DFT results

Calculations on Rb2BeGeBr6 in R3, no. 146 with DFT-HSE06 yield a calculated least direct gap of 3.94 eV and a calculated band gap with spin-orbit coupling of 3.69 eV.